First-principles data

[RPBE] single Mo adatom on Cu-substituted Co(0001) (Cu in 1/4 of the top layer) (remark: functionals disagree on its spin; the added element's arrangement is assumed): shortest interatomic distance to Co at the equilibrium adsorption site (lowest in energy) = 2.23 Å, perpendicular height over the clean surface's highest atom, in the most favorable site = 1.45 Å, net atomic charge from Bader analysis at the most stable site = 0.37 e, Hirshfeld spin moment (absolute value) of the adsorbed atom at its global-minimum adsorption site = 0.97 μB